interstitial C near the interface of nitrided SiO2 on 4H-SiC(11-20), 7.3 Å into the 4H-SiC from interface 2, bonded to 1 C + 2 Si at charge +2, bonded to 1 C + 3 Si at charge -2 by HSE (remark: one site in one model; shallow levels aren't counted) -> most stable defect charge state at the valence-band edge of 4H-SiC 2 e, stable defect charge in the n-type limit (E_F = E_CBM) of 4H-SiC -2 e